Calculated properties

Within PET-OMat-S (machine-learned potential), TiIrNiGe in I-4m2 is found to have a formation enthalpy of -0.57 eV per atom.